Relaxed structures from a DFT study of a Si vacancy near the interface of Al2O3 on Si(001)

They can include metastable forms and reference structures, such as a clean host or a free molecule. Learned potentials proposed many of the starting structures, and made any amorphous part.

A periodic cell (Al54H4O93Si103, charge -1, net moment 1 μB), relaxed in r2SCAN:
254
Lattice="10.8885 0 0 0 10.8885 0 0.0498 0.3116 31.9149" pbc="T T T"
O 4.079 7.101 0.075
Si 8.389 2.58 0.543
Si 0.271 5.304 0.504
Si 5.141 5.925 0.52
Si 6.038 10.439 0.482
Si 2.602 3.206 0.638
Si 7.773 8.771 0.596
Si 10.721 0.43 0.668
Si 3.081 8.262 0.676
Si 6.903 1.333 1.833
Si 9.613 4.159 1.848
Si 1.427 6.966 1.772
Si 6.856 6.976 1.797
Si 1.48 1.555 1.9
Si 9.529 9.685 1.854
Si 4.139 4.339 1.951
Si 4.352 9.676 1.972
Si 5.555 2.843 3.12
Si 8.256 5.594 3.121
Si 0.081 8.313 3.138
Si 2.887 0.164 3.188
Si 8.256 0.129 3.32
Si 0.065 2.85 3.28
Si 2.75 5.66 3.275
Si 5.594 8.264 3.332
Si 6.911 4.218 4.498
Si 9.611 6.953 4.522
Si 1.472 9.675 4.502
Si 4.204 1.536 4.558
Si 9.63 1.492 4.636
Si 1.436 4.241 4.603
Si 4.163 6.952 4.628
Si 6.934 9.632 4.667
Si 0.135 0.122 5.918
Si 5.548 0.154 5.935
Si 2.828 2.874 5.926
Si 8.259 2.888 5.918
Si 0.077 5.607 5.925
Si 5.552 5.559 5.904
Si 2.81 8.337 5.925
Si 8.304 8.279 5.972
Si 1.48 1.489 7.285
Si 6.921 1.514 7.282
Si 4.201 4.22 7.277
Si 9.624 4.232 7.286
Si 6.91 6.915 7.29
Si 1.466 6.957 7.277
Si 4.182 9.676 7.285
Si 9.675 9.663 7.289
Si 8.304 0.149 8.624
Si 0.103 2.853 8.631
Si 5.561 2.872 8.63
Si 2.846 5.59 8.623
Si 0.132 8.314 8.645
Si 5.548 8.3 8.633
Si 2.836 0.131 8.65
Si 8.275 5.574 8.655
Si 4.215 1.499 9.966
Si 9.642 1.498 10.027
Si 1.482 4.219 9.969
Si 6.924 4.211 10.008
Si 4.204 6.929 10.014
Si 9.648 6.962 9.975
Si 1.485 9.651 10.02
Si 6.942 9.668 9.967
Si 5.605 0.17 11.307
Si 2.848 2.841 11.308
Si 0.125 5.604 11.303
Si 8.295 8.307 11.34
Si 0.121 0.117 11.373
Si 8.259 2.855 11.39
Si 5.6 5.583 11.374
Si 2.837 8.278 11.376
Si 4.261 9.679 12.612
Si 1.522 1.475 12.688
Si 4.25 4.15 12.659
Si 9.634 4.291 12.66
Si 1.457 6.896 12.738
Si 6.967 6.967 12.743
Si 9.632 9.646 12.736
Si 6.918 1.482 12.777
Si 0.122 2.92 13.926
Si 2.974 0.137 14.005
Si 2.894 5.481 13.984
Si 5.645 8.429 14.024
Si 8.368 5.642 14.14
Si 0.06 8.248 14.108
Si 8.23 10.945 14.135
Si 5.453 2.749 14.151
Si 9.76 1.456 15.239
Si 4.212 7.002 15.181
Si 6.775 4.347 15.328
Si 1.579 9.606 15.252
Si 1.565 4.093 15.364
Si 4.343 1.222 15.615
Si 6.748 9.817 15.597
Si 9.626 6.996 15.685
Si 0.64 0.491 16.33
O 9.051 2.266 16.532
Si 2.347 2.149 16.573
Si 5.699 5.974 16.603
Si 2.736 8.099 16.578
Si 0.566 5.756 16.707
Si 7.908 3.257 17.015
Si 7.902 8.235 17.012
O 1.631 6.959 17.076
O 6.846 6.971 17.26
H 0.103 0.255 17.705
H 4.987 5.323 17.724
O 3.57 8.664 17.811
O 2.162 2.308 18.241
O 0.428 5.03 18.181
O 8.371 8.827 18.44
O 7.747 3.373 18.549
O 5.213 0.499 19.106
Al 1.035 3.597 19.223
Al 1.548 0.841 19.301
O 1.462 10.012 19.287
Al 3.676 8.322 19.486
O 8.575 0.633 19.63
O 0.228 2.036 19.625
O 2.473 4.642 19.623
O 5.396 7.687 19.64
Al 6.777 0.82 19.747
Al 1.123 6.033 19.767
O 5.426 4.717 19.933
O 7.863 5.627 19.922
O 2.201 7.469 20.012
Al 8.547 9.642 20.01
Al 6.22 6.231 20.063
O 10.65 7.195 20.119
Al 7.386 3.833 20.305
Al 0.804 8.778 20.366
Al 4.304 0.225 20.545
O 2.73 1.043 20.611
Al 9.711 1.616 20.61
O 6.511 2.31 20.573
Al 3.873 4.415 20.619
O 0.221 4.655 20.56
Al 9.092 6.61 20.757
O 4.175 9.383 20.835
O 10.115 9.652 20.8
O 6.912 10.172 20.753
O 8.071 8.068 21.146
Al 5.895 8.693 21.127
O 8.975 3.156 21.189
O 4.044 3.044 21.712
O 6.028 6.679 21.825
O 10.524 0.954 22.035
O 3.362 5.503 22.033
O 5.072 0.727 22.109
Al 2.71 1.924 22.121
Al 10.395 4.39 22.148
O 1.316 9.232 22.131
Al 5.742 2.484 22.227
O 6.847 4.091 22.174
O 9.054 5.672 22.289
O 1.424 3.137 22.416
Al 10.572 10.057 22.519
Al 4.59 6.476 22.802
Al 8.177 8.429 22.929
O 6.139 9.084 22.893
Al 6.614 10.891 22.913
O 7.296 1.657 23.036
Al 8.257 3.111 23.028
Al 2.124 4.65 23
O 0.673 5.607 23.061
Al 7.184 5.584 23.183
O 9.963 8.312 23.205
O 3.906 7.95 23.347
O 8.303 10.197 23.284
O 2.077 0.91 23.395
Al 2.372 8.792 23.428
O 9.998 3.158 23.489
Al 0.327 1.784 23.556
O 5.233 2.754 24.05
O 5.437 5.596 24.042
Al 10.861 6.987 23.956
O 7.64 7.141 24.02
O 10.665 10.863 24.253
O 7.901 4.346 24.386
Al 4.935 9.177 24.352
O 2.942 4.131 24.456
O 1.411 7.853 24.593
O 5.714 10.815 24.596
Al 4.697 4.233 24.762
O 3.147 9.771 24.768
Al 9.062 10.505 24.861
Al 2.101 0.464 25.135
Al 5.039 1.413 25.137
O 0.978 2.065 25.364
O 10.22 6.167 25.382
Al 8.837 5.081 25.635
O 3.404 1.586 25.749
Al 7.362 7.693 25.695
O 5.669 8.277 25.716
O 8.508 9.067 25.749
Al 2.256 3.177 25.886
O 8.543 0.632 26.231
Al 1.957 8.455 26.204
O 1.366 10.228 26.444
O 4.45 4.372 26.533
O 7.695 6.118 26.498
O 5.839 2.038 26.603
O 1.812 4.937 26.561
O 3.421 7.456 26.805
O 9.845 4.248 26.853
Al 0.251 5.761 26.935
Al 3.337 5.723 27.1
Al 7.323 1.393 27.198
O 0.761 7.537 27.202
Al 8.195 9.769 27.409
Al 5.141 8.119 27.468
Al 4.685 2.881 27.703
O 7.224 8.31 27.75
O 2.69 2.921 27.77
Al 0.359 10.876 27.751
Al 9.645 2.991 28.017
O 9.902 9.734 28.014
O 7.935 2.667 28.202
Al 7.589 6.611 28.219
O 7.014 10.911 28.237
O 5.624 6.558 28.303
O 10.579 1.528 28.362
O 4.64 9.439 28.425
Al 10.62 8.142 28.514
O 9.412 6.901 28.57
O 0.499 5.245 28.707
O 4.39 1.367 28.796
Al 1.875 4.205 28.939
O 3.282 5.294 28.888
O 1.771 10.942 28.917
Al 2.663 1.548 28.956
O 5.57 3.781 28.979
Al 5.423 10.775 29.134
O 7.939 5.235 29.327
Al 4.973 5.403 29.435
Al 7.252 3.652 29.553
Al 9.793 5.418 29.636
O 9.894 3.527 29.704
O 1.616 2.683 29.928
O 0.572 8.564 29.911
Al 10.821 2.069 30.189
Al 1.413 9.934 30.361
O 5.713 10.953 30.842
O 0.395 0.411 31.019
O 5.552 5.535 31.035
H 8.238 8.718 31.121
O 7.535 3.156 31.165
O 10.292 6.031 31.177
H 3.478 2.922 31.465
O 2.662 9.627 31.465
O 9.797 1.973 31.873
O 1.545 4.585 31.898

A periodic cell (Al54H4O93Si103, charge +3, net moment 1 μB), relaxed in r2SCAN:
254
Lattice="10.8885 0 0 0 10.8885 0 0.0498 0.3116 31.9149" pbc="T T T"
O 1.464 4.252 0.06
O 4.034 7.101 0.136
Si 8.362 2.577 0.518
Si 0.242 5.287 0.507
Si 5.103 5.913 0.51
Si 6.008 10.419 0.473
Si 10.69 0.436 0.645
Si 2.583 3.176 0.647
Si 7.744 8.745 0.6
Si 3.027 8.263 0.685
Si 6.864 1.334 1.828
Si 1.381 6.952 1.813
Si 6.818 6.966 1.815
Si 9.498 9.681 1.846
Si 1.444 1.539 1.916
Si 9.564 4.151 1.872
Si 4.111 4.32 1.965
Si 4.316 9.679 1.996
Si 5.527 2.83 3.124
Si 8.211 5.582 3.133
Si 0.033 8.316 3.147
Si 2.84 0.15 3.2
Si 8.22 0.128 3.306
Si 0.038 2.846 3.283
Si 2.722 5.647 3.28
Si 5.539 8.239 3.336
Si 6.874 4.201 4.514
Si 9.573 6.94 4.527
Si 1.432 9.659 4.519
Si 4.169 1.521 4.562
Si 9.584 1.485 4.638
Si 1.402 4.225 4.614
Si 4.121 6.938 4.651
Si 6.893 9.629 4.656
Si 0.093 0.114 5.92
Si 5.502 0.137 5.934
Si 2.792 2.856 5.927
Si 8.22 2.876 5.933
Si 5.515 5.54 5.913
Si 0.04 5.598 5.926
Si 2.765 8.324 5.94
Si 8.257 8.265 5.962
Si 1.439 1.477 7.282
Si 6.878 1.489 7.283
Si 4.163 4.198 7.277
Si 9.592 4.22 7.288
Si 1.424 6.94 7.283
Si 6.871 6.901 7.285
Si 9.625 9.649 7.281
Si 4.144 9.658 7.29
Si 8.253 0.121 8.625
Si 0.069 2.841 8.634
Si 5.513 2.848 8.635
Si 2.804 5.566 8.62
Si 0.082 8.297 8.644
Si 5.515 8.282 8.633
Si 2.791 0.118 8.651
Si 8.243 5.57 8.655
Si 4.164 1.476 9.972
Si 9.595 1.48 10.003
Si 1.447 4.202 9.971
Si 6.894 4.187 9.988
Si 4.168 6.904 9.996
Si 9.61 6.948 9.988
Si 1.441 9.635 10.01
Si 6.901 9.636 9.973
Si 5.554 0.136 11.305
Si 2.802 2.826 11.329
Si 0.09 5.579 11.316
Si 8.225 2.836 11.382
Si 5.564 5.555 11.363
Si 2.795 8.245 11.362
Si 8.255 8.292 11.368
Si 0.064 10.994 11.366
Si 4.206 9.643 12.6
Si 1.422 1.486 12.685
Si 6.864 1.459 12.745
Si 4.218 4.138 12.658
Si 9.6 4.254 12.657
Si 1.43 6.883 12.735
Si 6.951 6.896 12.74
Si 9.596 9.646 12.75
Si 0.028 2.894 14.015
Si 2.867 5.464 14.01
Si 5.571 8.352 14.017
Si 2.849 10.962 13.967
Si 0.032 8.233 14.113
Si 8.245 0.159 14.152
Si 5.522 2.814 14.162
Si 8.314 5.538 14.177
Si 4.246 6.896 15.228
Si 1.462 9.645 15.296
Si 4.069 1.433 15.427
Si 9.555 1.625 15.44
Si 1.535 4.073 15.367
Si 6.931 4.144 15.493
Si 6.962 9.591 15.462
Si 9.629 6.918 15.616
Si 0.454 0.515 16.479
Si 2.709 8.092 16.636
Si 2.208 2.148 16.7
Si 0.543 5.731 16.731
Si 5.781 5.858 16.702
O 1.595 6.964 17.041
Si 8.021 8.122 17.044
Si 7.979 2.589 17.238
O 6.901 6.931 17.24
O 7.116 1.292 17.538
H 5.035 5.271 17.828
O 3.6 8.661 17.802
H 10.88 11.023 17.831
O 0.405 5.006 18.156
O 2.216 2.313 18.318
O 8.591 8.794 18.354
O 8.396 3.454 18.49
O 5.022 0.68 19.105
O 1.493 10.06 19.246
Al 6.817 0.873 19.342
Al 0.924 3.667 19.346
Al 1.616 0.874 19.429
Al 3.733 8.3 19.506
O 5.417 7.619 19.624
O 8.689 0.637 19.671
O 0.28 2.045 19.698
O 2.377 4.688 19.679
O 5.284 4.773 19.821
Al 1.122 6.099 19.822
O 7.885 5.614 19.902
Al 8.614 9.681 19.941
O 2.224 7.513 19.99
Al 6.219 6.151 20.122
O 10.67 7.276 20.086
Al 7.716 3.78 20.229
O 6.858 10.096 20.206
O 6.632 2.347 20.346
Al 0.836 8.836 20.363
O 0.062 4.791 20.518
Al 4.33 0.262 20.645
Al 3.825 4.451 20.627
Al 9.777 1.556 20.694
Al 9.143 6.594 20.748
O 2.733 1.021 20.759
O 4.244 9.409 20.78
O 10.165 9.7 20.801
Al 6.001 8.743 20.982
O 8.108 8.109 21.092
O 9.114 3.13 21.252
O 4.095 3.049 21.665
O 6.115 6.65 21.838
O 3.413 5.567 22.038
O 5.257 0.756 22.056
O 10.576 0.947 22.131
Al 2.654 2.087 22.142
Al 5.849 2.526 22.092
O 6.934 4.084 22.08
O 1.364 9.259 22.13
O 1.453 3.387 22.204
Al 10.515 4.393 22.191
O 9.089 5.67 22.291
Al 10.602 10.043 22.542
Al 4.669 6.504 22.806
O 6.225 9.172 22.753
Al 8.184 8.453 22.885
O 7.394 1.704 22.973
Al 8.343 3.152 23.036
Al 2.169 4.772 23.018
O 0.714 5.709 23.05
Al 6.692 10.971 22.98
Al 7.235 5.589 23.132
O 9.982 8.34 23.197
O 3.982 7.982 23.327
O 8.358 10.225 23.273
Al 2.435 8.811 23.417
O 2.035 1.138 23.459
O 10.093 3.172 23.564
Al 0.26 1.695 23.732
O 5.287 2.76 23.987
O 5.479 5.583 24.031
Al 10.891 7.047 23.979
O 7.652 7.17 23.982
Al 4.991 9.228 24.288
O 10.699 10.827 24.322
O 2.939 4.116 24.443
O 7.941 4.369 24.355
O 1.464 7.906 24.608
O 3.242 9.915 24.592
O 5.809 10.842 24.591
Al 4.722 4.217 24.724
Al 9.083 10.465 24.882
Al 2.194 0.476 25.142
Al 5.098 1.445 25.1
O 10.261 6.182 25.382
O 0.978 2.007 25.523
Al 8.865 5.102 25.615
O 3.468 1.621 25.733
Al 7.371 7.692 25.658
O 5.691 8.316 25.674
O 8.538 9.039 25.757
Al 2.288 3.158 25.898
O 8.565 0.608 26.234
Al 1.952 8.411 26.263
O 1.485 10.198 26.444
O 4.471 4.36 26.501
O 7.72 6.134 26.478
O 5.88 2.04 26.583
O 1.837 4.912 26.619
O 9.857 4.268 26.85
O 3.445 7.457 26.777
Al 0.261 5.751 26.944
Al 3.395 5.724 27.083
Al 7.346 1.377 27.193
O 0.765 7.517 27.241
Al 5.176 8.135 27.44
Al 8.222 9.761 27.411
Al 4.713 2.869 27.674
O 7.218 8.319 27.749
Al 0.406 10.903 27.684
O 2.739 2.903 27.761
Al 9.659 2.993 27.993
O 9.954 9.748 27.989
O 7.956 2.657 28.188
Al 7.595 6.617 28.2
O 7.04 10.905 28.25
O 10.609 1.54 28.34
O 5.631 6.55 28.267
O 4.642 9.426 28.423
Al 10.624 8.152 28.54
O 9.401 6.926 28.607
O 0.489 5.245 28.725
O 4.423 1.359 28.794
Al 1.894 4.215 28.835
O 3.302 5.301 28.869
O 1.779 10.957 28.92
Al 2.697 1.554 28.955
O 5.583 3.773 28.967
Al 5.437 10.763 29.11
O 7.933 5.233 29.317
Al 4.991 5.396 29.402
Al 7.268 3.639 29.52
Al 9.78 5.415 29.623
O 9.879 3.514 29.705
O 1.642 2.715 29.909
O 0.559 8.557 29.96
Al 10.856 2.08 30.13
Al 1.398 9.95 30.344
O 5.685 10.918 30.846
O 0.386 0.437 31.015
O 5.516 5.552 31.03
H 8.212 8.677 31.135
O 7.499 3.164 31.163
O 10.243 5.995 31.207
H 3.463 2.888 31.488
O 2.607 9.65 31.516
O 9.765 1.976 31.902

A periodic cell (Al54H4O93Si103, charge +4), relaxed in r2SCAN:
254
Lattice="10.8885 0 0 0 10.8885 0 0.0498 0.3116 31.9149" pbc="T T T"
O 1.461 4.245 0.077
O 4.023 7.099 0.152
Si 8.354 2.577 0.51
Si 0.241 5.281 0.505
Si 5.097 5.91 0.506
Si 6.004 10.412 0.47
Si 10.685 0.438 0.633
Si 2.583 3.163 0.642
Si 7.738 8.734 0.597
Si 3.012 8.262 0.682
Si 6.857 1.332 1.827
Si 1.374 6.943 1.827
Si 6.812 6.96 1.821
Si 9.496 9.674 1.836
Si 1.44 1.53 1.915
Si 9.555 4.145 1.879
Si 4.11 4.309 1.964
Si 4.309 9.676 2.002
Si 5.523 2.821 3.125
Si 8.202 5.574 3.137
Si 0.022 8.312 3.148
Si 2.829 0.139 3.203
Si 8.217 0.121 3.297
Si 0.037 2.839 3.28
Si 2.721 5.635 3.279
Si 5.525 8.226 3.336
Si 6.87 4.187 4.519
Si 9.57 6.926 4.53
Si 1.426 9.645 4.524
Si 4.166 1.507 4.563
Si 9.58 1.473 4.635
Si 1.402 4.21 4.615
Si 4.117 6.923 4.657
Si 6.889 9.62 4.651
Si 0.085 0.1 5.92
Si 5.497 0.123 5.934
Si 2.789 2.84 5.928
Si 8.216 2.86 5.933
Si 5.51 5.524 5.916
Si 0.038 5.581 5.924
Si 2.757 8.306 5.943
Si 8.248 8.251 5.958
Si 1.436 1.459 7.28
Si 6.878 1.471 7.287
Si 4.16 4.179 7.28
Si 9.594 4.199 7.285
Si 1.42 6.917 7.287
Si 6.869 6.883 7.284
Si 4.143 9.637 7.29
Si 9.619 9.631 7.28
Si 2.785 0.096 8.645
Si 8.244 0.095 8.627
Si 0.065 2.817 8.633
Si 5.508 2.826 8.637
Si 2.8 5.542 8.624
Si 8.246 5.55 8.646
Si 0.074 8.272 8.642
Si 5.512 8.261 8.632
Si 4.16 1.446 9.969
Si 9.592 1.452 10.001
Si 1.444 4.174 9.973
Si 6.903 4.168 9.98
Si 4.165 6.885 9.995
Si 9.604 6.923 9.992
Si 1.439 9.604 10.005
Si 6.894 9.609 9.979
Si 2.795 2.786 11.325
Si 5.572 5.536 11.346
Si 0.091 5.555 11.314
Si 5.539 10.992 11.308
Si 8.222 2.806 11.374
Si 2.794 8.223 11.366
Si 8.244 8.264 11.374
Si 0.058 10.955 11.357
Si 4.226 4.114 12.619
Si 9.601 4.221 12.645
Si 4.196 9.624 12.622
Si 1.41 1.44 12.682
Si 6.855 1.425 12.736
Si 1.433 6.858 12.737
Si 6.948 6.87 12.759
Si 9.603 9.595 12.754
Si 0.027 2.855 13.993
Si 2.895 5.436 13.972
Si 2.804 10.9 14.004
Si 8.264 0.153 14.139
Si 5.533 2.808 14.14
Si 0.035 8.191 14.13
Si 5.533 8.312 14.051
Si 8.322 5.498 14.166
Si 3.928 1.555 15.347
Si 1.58 4.017 15.287
Si 4.223 6.837 15.277
Si 9.567 1.607 15.442
Si 7.114 9.441 15.385
Si 1.435 9.577 15.384
Si 6.94 4.119 15.484
Si 9.663 6.828 15.615
Si 0.412 0.473 16.542
Si 2.159 2.121 16.745
Si 0.527 5.564 16.724
Si 5.799 5.806 16.72
Si 2.633 7.947 16.716
Si 8.089 8.031 17.069
Si 7.97 2.58 17.244
O 1.556 6.787 17.172
O 6.921 6.888 17.239
O 7.108 1.277 17.502
O 3.55 8.56 17.834
O 0.2 4.55 17.892
H 5.075 5.205 17.853
H 10.78 11.021 17.88
O 2.275 2.319 18.337
O 8.612 8.769 18.36
O 8.355 3.473 18.476
O 5.021 0.668 19.081
O 1.504 10.104 19.231
Al 6.779 0.893 19.337
Al 0.852 3.729 19.322
Al 1.65 0.915 19.451
Al 3.779 8.334 19.548
O 8.701 0.673 19.622
O 5.467 7.667 19.617
O 0.306 2.074 19.716
O 2.316 4.776 19.669
O 5.248 4.839 19.803
O 7.898 5.635 19.904
Al 8.627 9.717 19.935
Al 6.233 6.181 20.127
O 2.288 7.6 20.145
Al 7.733 3.797 20.235
Al 1.226 6.19 20.179
O 10.732 7.332 20.184
O 6.899 10.137 20.25
O 6.65 2.378 20.343
Al 0.86 8.924 20.399
O 10.897 4.875 20.463
Al 4.356 0.29 20.62
Al 3.799 4.475 20.6
Al 9.786 1.562 20.686
O 2.745 1.022 20.79
Al 9.168 6.611 20.758
O 4.284 9.437 20.816
O 10.171 9.769 20.799
Al 6.035 8.776 20.993
O 8.131 8.125 21.093
O 9.146 3.159 21.246
O 4.086 3.084 21.644
O 6.118 6.675 21.839
O 5.277 0.788 22.045
O 3.396 5.599 22.015
Al 2.646 2.123 22.135
Al 5.856 2.552 22.072
O 1.449 3.447 22.145
O 6.945 4.111 22.069
O 10.554 0.988 22.155
Al 10.507 4.395 22.155
O 1.355 9.341 22.155
O 9.098 5.682 22.299
Al 10.575 10.086 22.563
Al 4.663 6.533 22.793
O 6.254 9.19 22.765
O 0.743 5.784 22.938
Al 8.187 8.475 22.886
O 7.411 1.733 22.975
Al 8.35 3.182 23.04
Al 2.171 4.795 23.015
Al 6.71 11.001 22.965
Al 7.23 5.611 23.131
O 9.987 8.366 23.194
O 3.986 8.011 23.324
O 8.384 10.252 23.263
Al 2.445 8.853 23.411
O 2.017 1.214 23.474
O 10.11 3.22 23.571
Al 0.241 1.718 23.762
O 5.279 2.783 23.968
O 5.466 5.603 24.016
Al 10.904 7.072 23.951
O 7.659 7.185 23.982
Al 5.003 9.257 24.28
O 10.696 10.857 24.343
O 2.924 4.137 24.437
O 7.931 4.387 24.355
O 1.477 7.925 24.594
O 3.256 9.964 24.567
O 5.828 10.868 24.581
Al 4.717 4.235 24.714
Al 9.077 10.489 24.888
Al 2.2 0.501 25.139
Al 5.104 1.468 25.084
O 10.299 6.166 25.339
O 0.972 2.019 25.558
Al 8.876 5.122 25.598
O 3.475 1.647 25.724
Al 7.373 7.712 25.655
O 5.693 8.339 25.671
O 8.536 9.059 25.755
Al 2.293 3.168 25.902
O 8.568 0.627 26.242
Al 1.948 8.418 26.257
O 1.499 10.207 26.436
O 4.472 4.376 26.491
O 7.746 6.161 26.474
O 5.883 2.058 26.573
O 1.844 4.918 26.632
O 9.857 4.292 26.847
O 3.443 7.474 26.772
Al 0.266 5.758 26.932
Al 3.406 5.742 27.08
Al 7.342 1.392 27.192
O 0.753 7.526 27.226
Al 5.178 8.153 27.435
Al 8.226 9.778 27.413
Al 4.717 2.881 27.665
O 7.218 8.337 27.75
Al 0.412 10.924 27.663
O 2.754 2.916 27.759
Al 9.659 3.009 27.984
O 9.963 9.765 27.985
O 7.957 2.671 28.184
Al 7.601 6.635 28.196
O 10.613 1.558 28.33
O 5.633 6.561 28.254
O 7.04 10.921 28.252
O 4.639 9.433 28.43
Al 10.626 8.167 28.534
O 9.397 6.95 28.625
O 0.486 5.261 28.722
O 4.431 1.371 28.793
Al 1.897 4.234 28.81
O 3.305 5.319 28.866
O 1.781 10.976 28.914
Al 2.706 1.569 28.95
O 5.584 3.786 28.961
Al 5.437 10.773 29.105
O 7.933 5.246 29.314
Al 4.994 5.408 29.39
Al 7.268 3.651 29.512
Al 9.779 5.428 29.617
O 9.878 3.524 29.703
O 1.648 2.734 29.901
O 0.571 8.562 29.954
Al 10.866 2.091 30.108
Al 1.401 9.962 30.33
O 5.678 10.917 30.849
O 0.385 0.451 31.006
O 5.513 5.563 31.024
H 8.201 8.659 31.133
O 7.489 3.175 31.162
O 10.236 5.99 31.216
H 3.463 2.875 31.485
O 2.592 9.657 31.528
O 9.754 1.977 31.91
